First-principles data

DD-PBE0 on HSE06 geometries predicts that a substitutional Tc impurity at the Ga site in InGaZnO₄ (P2/m) (Ga and Zn ordered in rows, charge +3, spin 1/2, about Cs symmetry, nucleus: Zn with 4 O at 1.91 to 2.07 Å, 3.34 Å from the atom with the most spin, mean of 2 alike) (remark: the isotropic part lacks core polarization) has a ⁶⁷Zn Fermi contact parameter a of 1.50 MHz and a Zn-67 anisotropic HFCC A_dip (A∥ = A_iso + 2A_dip) of 0.14 MHz.
DD-PBE0 on HSE06 geometries predicts that a substitutional N impurity at the O site adjacent to an interstitial H atom in zincite (ZnO) (charge +1, spin 1/2, about Cs symmetry, nucleus: Zn with 3 O at 1.90 to 1.93 Å and 1 H at 2.09 Å, 2.76 Å from the atom with the most spin) (remark: the isotropic part lacks core polarization) has a ⁶⁷Zn Fermi contact parameter a of -8.47 MHz and a Zn-67 anisotropic HFCC A_dip (A∥ = A_iso + 2A_dip) of 0.95 MHz.
HSE06 predicts that substitutional Sb adjacent to substitutional Zn in diamond cubic Si (Fd3̄m) (charge 0, spin 1/2, about Cs symmetry, nucleus: Zn with 3 Si at 2.32 to 2.40 Å and 1 Sb at 2.57 Å, part of the defect, 2.39 Å from the atom with the most spin) (remark: probably depends on the cell's size; the isotropic part lacks core polarization) has a ⁶⁷Zn Fermi contact parameter a of -20.9 MHz and a Zn-67 anisotropic HFCC A_dip (A∥ = A_iso + 2A_dip) of 10.8 MHz.